Computed values

[DFT-r2SCAN] monoclinic CaMn2SbO4 in C2/c, Sb-121 Mossbauer data: isomer shift against InSb (Sb) = -6.79 mm/s, quadrupole coupling (Sb) = 19.63 mm/s, field gradient Vzz (Sb) = -44.8 ×10²¹ V/m², field gradient's asymmetry (Sb) = 0.08
[r2SCAN+rVV10] tetragonal Zn4MnSe5 in I-4: volume = 22.9 Å³ per atom
[DFT-r2SCAN] monoclinic NaZn(BH4)3 in P21/c: mean Bader basin volume (Na) = 10.0 Å³, mean Bader basin volume (Zn) = 12.3 Å³, mean Bader basin volume (B) = 3.9 Å³, mean Bader basin volume (H) = 10.6 Å³
[DFT-r2SCAN] orthorhombic YBiSn2O7 in Imma: elastic constant (C11) = 299 GPa, elastic constant (C12) = 125 GPa, elastic constant (C13) = 118 GPa, elastic constant (C22) = 301 GPa, elastic constant (C23) = 115 GPa, elastic constant (C33) = 310 GPa